Simulation summary

Calculations on LiAuH2 (space group R-3m) with GGA-PBEsol (remark: doubtful: the gap is so narrow that the bands may be inverted) yield an effective mass of electrons of 0.07 m0.
With PET-OMat-S (machine-learned potential), we obtain for FeAl (space group Imma) (+1% biaxial strain in the (001) plane) (remark: without LO-TO splitting) a highest Γ-point phonon frequency of 371 cm⁻¹.
Calculations on PBiO5 (space group C2/c) with DD-r²SCANH yield a calculated energy band gap of 3.42 eV.
Calculations on NbW (space group Cmmm) (at 10 GPa) with GGA-PBEsol yield a density of states within about 0.2 eV of the Fermi energy of 0.551 states/eV per atom, an average Fermi velocity of 8.353 10⁵ m/s, an orientationally averaged unscreened plasma frequency of 8.521 eV and an orientation-averaged ρλ product of 6.450 10⁻¹⁶ Ω m².
Calculations on MgNb2B6 (space group P6/mmm) with r²SCAN yield a cell length a of 5.330 Å, a lattice constant c of 3.357 Å, a density ρ of 5.528 g/cm3 and an average nearest-neighbor distance ⟨d_NN⟩ of 1.995 Å.
With GW (G₀W₀@HSE06), we obtain for LiBaSb (space group P6_3/mmc) a calculated energy band gap of 1.63 eV.
Calculations on Sc2B2O4SeS (space group Cm) (on the lattice of Y2B2O4SeS) with AK13 yield a calculated direct band gap of 2.614 eV.
Calculations on Mg3VO4 (space group Cmmm) with HSE (remark: not the ground state) yield a maximum spin magnetic moment on a single atom of 2.405 μB.
Calculations on LaRu2SiAs (space group I4mm) (at 4 GPa) with HSE yield a calculated energy band gap of 0.00 eV.
Calculations on Ti4Zr (space group I4/m) with GGA-PBEsol yield an electron-phonon resistivity at 300 K of 75.3 μΩ·cm.
With PBEsol+DMFT, we obtain for ZrV4W (space group F-43m) a largest persistent d-electron local moment in the paramagnet of 0.240 μB, a largest instantaneous d-shell moment m_inst of 1.884 μB and a quasiparticle mass enhancement of 1.200.
With PET-MAD-S 1.6 (machine-learned potential), we obtain for ordered Lu2Te1.5S1.5 (space group Pm) a θ_D from elastic constants of 162.6 K.
With PET-OMAD-S (machine-learned potential), we obtain for InGa5BN7 (space group R3m) a volume of 11.2 Å^3/atom.
With GGA-PBEsol, we obtain for Cs2CoCl6 (space group Fm-3m) a bulk modulus B of 12 GPa.
Calculations on Rb2GeCl2Br4 (space group C2/m) with r²SCAN yield a density ρ of 3.760 g/cm3, an average nearest-neighbor distance ⟨d_NN⟩ of 2.682 Å, a cell length a of 12.65 Å, a b-axis length of 7.377 Å, a lattice constant c of 7.387 Å and a ∠(a, c) of the conventional cell of 125.7 deg.
With HSE06+D3(BJ), we obtain for Ge4SF6 (space group R3) (at 1.5 GPa) a calculated energy band gap of 3.87 eV.
With r²SCAN, we obtain for SrAg2PbCl6 (space group R-3) (at 4.5 GPa) a calculated energy band gap of 3.55 eV.
With HSE, we obtain for MgLuAlO4 (space group Imma) a calculated direct band gap of 5.052 eV.
With optB86b-vdW, we obtain for PbSn4SeTe4 (space group I4mm) (remark: doubtful: it includes the strain energy of another functional's geometry) a ΔE_f of -0.34 eV per atom.
Calculations on Ti2MoSi2 (space group C2/m) with PET-MAD-S 1.6 (machine-learned potential) (remark: doubtful: it relaxed to a cell whose proportions differ from the given one's by over 8%) yield a G_H of 44.85 GPa, a Young's modulus (Voigt–Reuss–Hill average) of 122.3 GPa, a Poisson's ratio ν_H in the Hill approximation of 0.364, a longitudinal sound velocity v_l (polycrystalline) of 6.124 km s⁻¹, a S-wave velocity of the polycrystalline material of 2.833 km s⁻¹ and a θ_D from elastic constants of 387.6 K.
With r²SCAN+SOC, we obtain for La2CF2 (space group P-3m1) a volume of 18.2 Å^3/atom.
With HSE, we obtain for CaCdZn2Te4 (space group P-4m2) a calculated energy band gap of 1.93 eV.
With r²SCAN, we obtain for Ca2PbS3 (space group P-3m1) a ΔE_f of -1.85 eV per atom.
Calculations on Mg4ZrAg (space group P4/mmm) with MACE-MPA-0 (machine-learned potential) yield a G_H of 20.28 GPa, a Young's modulus (Voigt–Reuss–Hill average) of 53.84 GPa, an elastic stiffness c11 of 81.60 GPa, an elastic stiffness c12 of 32.58 GPa, an elastic stiffness c13 of 49.51 GPa and an elastic stiffness c33 of 51.45 GPa.